Computed values

formula; case; method; remark; distance from P to Se (the 4 nearest Se) [Å]; stretching force constant between P and Se (the 4 nearest Se) [eV/Å²]
zinc monoselenide; P dopant on a Zn site (PZn), q = +1; DFT (PBEsol); from a small supercell, whose images affect the defect strongly; 2.52; 2.5